1. SiO2 (amorphous), one HCl molecule, static structure, most stable location in one simulation box, center-to-nearest-atom distance in undisturbed glass: 3.35 Å, shortest contact: H···O 2.17 Å: r2SCAN+rVV10 (remark: a learned potential made the glass) net AIM charge on the molecule 0.01 e, molecular bond length d 1.288 Å, max. atomic displ. (host atoms) 0.06 Å, strain energy E_strain of the host glass 0.02 eV